Simulation summary

Task: estimate the LDA result for CSe2 in P42/mnm (under an applied pressure of 1 GPa).
Answer: relative enthalpy ΔH vs. the R-3c polymorph 20.75 meV atom⁻¹